Calculated properties

DFT-HSE06 run on vacancy-compensated Tb-doped Pca2₁ Hf0.5Zr0.5O2, Tb on 18.8% of cation sites and vacancies on 4.69% of O sites, zero pressure, one Hf13Zr13Tb6O61 SQS (remark: the polar phase is strongly distorted; a more distorted form of the stress-free polar phase is lower) finished: mean static permittivity (at fixed strain) = 24.3, static permittivity along the long axis a (at fixed strain) = 20.9, static permittivity along b (at fixed strain) = 23.7, static permittivity along the polar axis c (at fixed strain) = 28.2
ωB97M-V//r2SCAN+rVV10 run on LaF3(0001), ligand transfer F* + SnCl4 → Cl* + SnFCl3, which hands Cl to a top La atom (originally bonded to 9 F), 1.33 nm² cell (remark: not checked against measurements) finished: adsorption energy before reaction (negative if bound) = -1.26 eV, reaction energy (from the separated reactants to the separated products) = 0.14 eV, reaction energy (from the separated reactants to the adsorbed products, before desorption) = -1.16 eV, desorption energy of the gaseous product = 1.30 eV
r2SCAN on r2SCAN+rVV10 geometries run on hydroxylated hexagonal La2O3(0001), with 10.0 OH per nm², adsorbed product of the step O-Ti(NMe2)3* + H2O → O-Ti(NMe2)2(OH)* + HNMe2 (earlier: Ti(NMe2)4 binds at O-H and loses NMe2 as HNMe2), coverage 0.83 per nm² (remark: one of several forms of this termination; the surface is metastable, as it has a lower form; the product may have lower forms) finished: shift of the vacuum level by the adsorbate (relative to the adsorbate-free surface) = 0.46 eV
harmonic transition-state theory on r2SCAN+rVV10//rev-vdW-DF2 run on reaction HCOOH* → HCO* + OH* on Ru(0001) precovered with 1.9 (MeCp) per nm², A = 1.59 nm² (remark: the same calculation in rev-vdW-DF2 missed its lab check on clean surfaces' barriers) finished: log10 of the forward rate constant in s⁻¹ (200 °C) = 9.3, log10 of the forward rate constant in s⁻¹ (300 °C) = 9.8, log10 of the forward rate constant in s⁻¹ (400 °C) = 10.2
DFT-r2SCAN run on RuAl (Pm-3m, No. 221), cleavage along the (311) plane, complementary Ru- and Al-terminated surfaces, initial interplanar distance 0.45 Å at the cleavage plane (remark: not checked against measurements; r2SCAN probably overstates the clean faces' magnetism) finished: relaxed work of separation (both faces together, in the 1×1 cell) = 5.64 J/m², rigid work of separation (both faces together, unrelaxed) = 5.98 J/m², peak traction (in rigid separation) = 36.3 GPa, opening at the peak traction = 0.6 Å, rigid work of separation per broken bond = 0.50 eV
r2SCAN+rVV10 run on isolated Cu adatom on Al(111) with 25% Sn in the top layer (remark: this method missed its lab check on metal adatoms; the adatom is metastable, as it's lower once it enters or rearranges the surface; the added element's arrangement is assumed) finished: adsorption energy from the free atom (negative if bound) = -3.347 eV
B2GP-PLYP-D3(BJ)//ωB97X-D3(BJ) run on the gas-phase ion-pair formation e⁻ + VCl3(OtBu) → VCl2(OtBu)⁺ + Cl⁻ + e⁻ (remark: not checked against measurements) finished: thermochemical threshold energy at 0 K = 7.68 eV
PBEsol (partly with r2SCAN force constants) + T-matrix run on 4H-SiC, interstitial Cu atom (Cu_i), 4H structure, net charge +1 (remark: not checked against measurements; the defect's scattering is probably a little low; a charged defect's resonance can depend on the cell's size; from a small supercell, whose images affect the defect strongly) finished: lowest resonant phonon-scattering frequency (sharp or broad, from the scattering phase shifts) = 4.8 THz
DFT-r2SCAN run on GaAs (F-43m, No. 216), ordered alloy with silicon at a site fraction x = 1/8 on the gallium sublattice, charge-neutral Ga7SiAs8 cell with F-43m symmetry, sheared on the (111) plane in the [11-2] direction, remaining stresses relaxed to zero finished: strain energy (at 42% shear strain) = 211.1 meV/atom, strain energy (at 43.8% shear strain) = 225.9 meV/atom, strain energy (at 44.6% shear strain) = 233.3 meV/atom
DFT-PBEsol run on GaN(10-10) with NH2 and H coadsorbed one per site on all first-layer Ga and N atoms respectively, band of the bend of NH bonded to three Ga (2 modes per cell) at the reacting site after the step N-H* + HfCl4 → N-HfCl3* + HCl, simulation cell of 1.0 nm² (remark: not checked against measurements; the product may have lower forms) finished: infrared intensity (per cell, field normal to the surface) = 8.5 km/mol
r2SCAN ΔSCF on r2SCAN+rVV10 geometries run on Si0.5Ge0.5(100) with every Si–Ge dimer saturated by OH (on Si) and H (on Ge), adjacent dimers in a row oppositely oriented, Si atom (in Cl3Si; bonded to 3 Cl, and to O of the surface) of reacted SiHCl3 (split into Cl3HOSi (with OH from the slab, with no bond to the surface) and H (on Si)), adsorbed at a surface density of 0.82 × 10¹⁴ per cm² (remark: not checked against measurements; one random arrangement of the alloy; other products may be lower) finished: core-level Si 2p3/2 binding-energy shift (relative to Si bonded to H and 3 Cl in gaseous SiHCl3) = -1.36 eV, initial-state part of the Si 2p3/2 shift (relative to Si bonded to H and 3 Cl in gaseous SiHCl3) = -0.20 eV, final-state (screening) part of the Si 2p3/2 shift (relative to Si bonded to H and 3 Cl in gaseous SiHCl3) = -1.16 eV
r2SCAN+rVV10 run on interstitial O defect in the near-interface region of an amorphous HfO2/monolayer WSe2 stack, inside the amorphous HfO2 film, 6.8 Å off interface 2, 0 state bonded to 2 hafnium and 1 oxygen, -2 state bonded to 3 hafnium (remark: one site in one model; shallow levels aren't counted; its depth differs with its charge) finished: stable charge across the gap of monolayer WSe2 = -2 e
DD-PBE0 on HSE06 geometries run on quartz (SiO2) (P3221, No. 154), Cu–S defect pair (Cu_i–S_O), charge 0, spin 1/2, about C1 symmetry, nucleus: Cu with 2 O at 2.15 to 2.22 Å, 1 S at 2.22 Å and 1 Si at 2.26 Å, part of the defect and with the most spin (remark: transition-metal guests' couplings missed their lab check; this charge is never the stable one; much of the isotropic part may be the PAW potential's error; the orbital term is left out, and may be large) finished: isotropic ⁶³Cu hyperfine coupling a = 1221 MHz
RPBE//rev-vdW-DF2 run on Si3H8(ads) → SiH3SiHSiH3(ads) + H(ads) on Si-terminated NbSi2(10-12), CH3O-precovered at 7.8 nm⁻², A = 1.53 nm² (remark: the surface itself rearranges; the barrier may be too low, as DFT didn't follow the whole path) finished: energy of the transition state relative to the gas-phase reactant = 2.75 eV
rev-vdW-DF2 run on atom of hydrogen bound to the aluminum-terminated (110) face of Al3Ti already covered with 11.4 chlorine atoms per square nanometer, A = 1.4 nm² (remark: this method missed its lab check on clean surfaces; the surface itself rearranges; the layer rearranges into a lower form than its reference; an adsorbed state may be short-lived; the layer has a lower arrangement that the search missed; may include a further rebuilding of the surface) finished: formation energy (against H2(g)) = -0.28 eV, change in adsorption energy from the clean surface (positive if weaker) = -0.13 eV
r2SCAN+rVV10 on rev-vdW-DF2 geometries run on hydroxylated (0001) surface of α-Al2O3 with a bridging OH coverage of 15.3 per nm², ordered monolayer of the aminosilane C10H12F5NSi (O-H* + R-SiMe2(NMe2) → O-SiMe2R* + HNMe2, R = pentafluorophenyl), 2.56 × 10¹⁴ molecules/cm², 2 per cell (remark: not checked against measurements) finished: reaction energy per molecule (from the uncoated surface and the gas, negative if favourable) = -0.34 eV
PBEsol on HSE06 geometries run on wurtzite AlN (P63mc), Hf on Al's site next to a vacancy of N, charge +1, spin 1/2, about Cs symmetry, nucleus: N with 4 Al at 1.88 to 1.91 Å, 3.57 Å from the atom with the most spin, mean of 2 alike finished: isotropic ¹⁴N hyperfine coupling a = 5.42 MHz, axial ¹⁴N hyperfine coupling b (A∥ = a + 2b) = 0.67 MHz, quadrupole coupling eQVzz/h of ¹⁴N = 0.46 MHz, net spin on the atom (in its Voronoi cell) = 0.015 electrons
ωB97M-V/SMD//B3LYP-D4 run on aqueous oxidation of the Si-Ge bond of Si(OH)2-Ge on an edge of a ten-atom cage cut from silicon and capped with H, as on a (100) face, with Si elsewhere (a cluster model of SiGe) by H2O2, stepwise oxidative pathway, 1 M etchant, 3 added explicit waters (remark: this method missed its lab check; ωB97M-V's barriers for Ge and SiGe are far above those from measured etch rates) finished: gas-phase electronic part of the Gibbs energy barrier at 25 °C = -27.4 kJ/mol, continuum solvation part of the Gibbs energy barrier at 25 °C = 53.1 kJ/mol, zero-point part of the Gibbs energy barrier at 25 °C = 1.0 kJ/mol, thermal enthalpy part of the Gibbs energy barrier at 25 °C = 0.3 kJ/mol, entropic (-TΔS) part of the Gibbs energy barrier at 25 °C = 53.7 kJ/mol
ωB97X-D3(BJ) run on the reactant complex of the gas-phase protolysis TaI5 + (CH3)2NNH2 → Ta(CH3N(CH3)NH)I4 + HI, singlet finished: entropy at 298 K and 1 bar relative to the separated reactants = -179.3 J/(mol K), total Hirshfeld charge on the first reactant's atoms = -0.20 e
r2SCAN ΔSCF on r2SCAN+rVV10 geometries run on amine-functionalized monoclinic HfO2(001) bearing 3.8 bridging NH2 and 3.8 bridging OH groups per square nanometer, C atom (bonded to H, O and 2 C) of intact adsorbed iPrOH, adsorbed at a surface density of 0.95 × 10¹⁴ per cm² (remark: not checked against measurements; the surface is metastable, as it has a lower form) finished: core-level C 1s binding-energy shift (relative to C bonded to H, O and 2 C in gaseous iPrOH) = -0.51 eV, initial-state part of the C 1s shift (relative to C bonded to H, O and 2 C in gaseous iPrOH) = 0.74 eV, final-state (screening) part of the C 1s shift (relative to C bonded to H, O and 2 C in gaseous iPrOH) = -1.25 eV
HISS run on N vacancy with added OH near the interface of Si3N4 on the polar faces of GaN, interface 1 between GaN (Ga face, (0001)) and amorphous Si3N4, 1.2 Å into the Si3N4 (remark: one site in one model; the passivant doesn't stay bonded at the defect; not checked against measurements) finished: passivation reaction energy (negative if exothermic) exchanging atoms with O2 molecules and H2 molecules (Fermi level at mid-gap of GaN) = -6.70 eV, passivation reaction energy (negative if exothermic) from H2O, releasing 1/2 H2 (Fermi level at mid-gap of GaN) = -3.94 eV
DFT-r2SCAN run on a-In–Ga–Zn–O with cation ratio In:Ga:Zn = 1:3:2, O atom (neighbours Ga at 1.86 Å (which has 3 O), In at 2.08 Å (4 O), In at 2.15 Å (5 O); 2.6 Å from the defect) at an O vacancy holding one H (charge 0; as H on metal; the missing O was bonded to 1 In and 2 Ga; nearest metals Ga at 1.7 Å, In at 2.2 Å, Ga at 2.8 Å, Ga at 2.8 Å and Ga at 3.3 Å) (remark: not checked against measurements; a learned potential made the glass; this form is never the stable one in HSE06) finished: isotropic ¹⁷O hyperfine coupling = -51.4 MHz, principal ¹⁷O hyperfine value (smallest in size) = -38.2 MHz, principal ¹⁷O hyperfine value (middle in size) = -38.5 MHz, principal ¹⁷O hyperfine value (largest in size) = -77.5 MHz
optB88-vdW on rev-vdW-DF2 geometries run on clean Mo(110), ordered monolayer of the carboxylic acid C8H8O2 (R-COOH → RCOO* + ½ H2, R = benzyl) (remark: not checked against measurements; a small difference, which magnifies errors; at one density or more, a carboxylate has bent over, and binds through its carbon too) finished: reaction energy per added molecule (on going from 3.58 to 4.09 per nm², negative if favourable) = -2.9 eV, reaction energy per added molecule (on going from 4.09 to 4.77 per nm², negative if favourable) = -2.8 eV
DFT-HSE06 run on cubic Y2O3 (Ia-3, No. 206), substitutional Sc impurity at the Y site (Sc_Y), charge +1, spin 1/2, on the Y site with 6 O at a mean 2.28 Å, about C1 symmetry, nucleus: O with 4 Y at 2.22 to 2.40 Å, 2.88 Å from the atom with the most spin finished: isotropic ¹⁷O hyperfine coupling a = -12.8 MHz, axial ¹⁷O hyperfine coupling b (A∥ = a + 2b) = -14.3 MHz, quadrupole coupling eQVzz/h of ¹⁷O = -1.57 MHz, field-gradient asymmetry η = 0.80, net spin on the atom (in its Voronoi cell) = 0.083 electrons, net s spin on the atom (in its PAW sphere) = 0.002 electrons
CCSD(T)//ωB97X-D3(BJ) run on the gas-phase dissociative electron attachment e⁻ + MgCl(OtBu) → Mg(OtBu) + Cl⁻ (remark: not checked against measurements) finished: thermochemical threshold energy at 0 K = 1.27 eV
DFT-HSE06 run on bixbyite In2O3, Zr–Zn defect pair (Zr_In–Zn_In), charge +1, spin 1/2, on the In site with 6 O at a mean 2.19 Å and the In site with 6 O at a mean 2.19 Å, about C1 symmetry, nucleus: In with 6 O at 2.14 to 2.27 Å, 2.27 Å from the atom with the most spin finished: quadrupole coupling eQVzz/h of ¹¹⁵In = 172 MHz, field-gradient asymmetry η = 0.40, net spin on the atom (in its Voronoi cell) = -0.005 electrons, net s spin on the atom (in its PAW sphere) = -0.002 electrons, net p spin on the atom (in its PAW sphere) = -0.004 electrons, net d spin on the atom (in its PAW sphere) = -0.001 electrons
B3LYP-D4/C-PCM run on the intermediate in the aqueous cleavage of the Si-O bond of Si(CH3)(OH)2-OSiH3 (a cluster model of a low-k organosilicate) by HF2⁻, 4 further explicit waters, etchant at 1 mol/L, associative path; at this point: adduct finished: Si-O distance (bond to the leaving group) = 1.747 Å, Si-F distance (new bond) = 1.838 Å, angle between the new bond and the bond to the leaving group = 174 degrees
DFT-r2SCAN run on amorphous In-Zn oxide (In:Zn = 2:1), In atom (bonded to 6 O; 3.19 Å from the defect) at interstitial H (charge -1; as H on metal; nearest metals Zn at 1.7 Å, In at 1.9 Å, In at 2.7 Å, In at 3.1 Å and In at 3.2 Å) (remark: such values missed their lab check, which had only other elements; a learned potential made the glass; usually not the lowest form at this charge) finished: quadrupole coupling C_Q of ¹¹⁵In = 190 MHz, field-gradient asymmetry η = 0.67
r2SCAN+rVV10 run on single Ti atom adsorbed on the Au(111) surface at a biaxial tensile strain of 1.5% finished: distance to the nearest Au atom (at its lowest site) = 2.54 Å, height above the clean surface's outermost atom (at its lowest site) = 1.60 Å, Bader charge (at its lowest site) = 1.28 e, magnitude of its Hirshfeld spin moment (at its lowest site) = 1.69 μB, energy in the hcp hollow less that in the fcc hollow = -0.033 eV
rev-vdW-DF2 run on uncoated ZrN(100) substrate, ordered monolayer of the thiol C8H18S (R-SH → RS* + ½ H2, R = octyl), 3.18 × 10¹⁴ molecules/cm², 1 per cell (remark: not checked against measurements) finished: reaction energy per molecule (from the uncoated surface and the gas, negative if favourable) = -2.46 eV, reaction energy per area (from the uncoated surface and the gas, negative if favourable) = -7.8 eV/nm², work function of the uncoated surface = 2.73 eV
HSE06 (partly with r2SCAN force constants) + T-matrix run on ZnInGaO4 (R3m, No. 160), substitutional P impurity at the O site (P_O), ordered structural model, O site with 3 Ga and 1 Zn nearest neighbors, q = +1, P displaced from the site after relaxation (remark: not checked against measurements; the defect's scattering is probably a little low; a charged defect's resonance can depend on the cell's size; the real, disordered material conducts heat much less well) finished: lowest resonant phonon-scattering frequency (sharp or broad, from the scattering phase shifts) = 2.2 THz
HSE06 on r2SCAN geometries run on amorphous In-Ga-Zn oxide (In:Ga:Zn = 2:1:3), Zn atom (bonded to 3 O; to 4 O without the defect; 2.11 Å from the defect) at an O vacancy (charge 0; the missing O was bonded to 2 In and 2 Zn; nearest metals In at 1.3 Å, Zn at 2.1 Å, In at 2.4 Å, Zn at 3.1 Å and Zn at 3.1 Å) (remark: such values missed their lab check; a learned potential made the glass) finished: quadrupole coupling C_Q of ⁶⁷Zn = 14.7 MHz